r2SCAN+rVV10 predicts that the reaction O-Ni(acac)* + H2O → O-Ni(OH)* + Hacac (co-reactant's ligand exchange; following O-H* + Ni(acac)2 → O-Ni(acac)* + Hacac; the grafted Ni is bonded to one O and one OH of the surface) on α-cristobalite SiO2(101) with 4.9 single Si-OH groups per nm² (periodic surface cell, 1.63 nm²) (remark: the saddle may be that of another motion) has a transition-state Bader charge of the reacting Ni atom of 1.34 e.